Simulation summary

crystal & symmetry & case & theory & surface energy σ [J m-2] \\
\hline
tantalum nickel platinum telluride TaNi5PtTe2 & C2/m, No. 12 & (100)-oriented surface, NM calculation & r2SCAN & 0.28 \\
barium copper silicide Ba3Cu4Si2 & Cmmm, No. 65 & (111)-oriented surface & r2SCAN & 0.64 \\
(10-1)-oriented Ga2MgNa4O8Sn surface & P2/m, No. 10 & - & r²SCAN+rVV10 & 0.95 \\
lanthanum oxide La2O3 & Pbcn, No. 60 & (111)-oriented surface & r2SCAN & 0.96 \\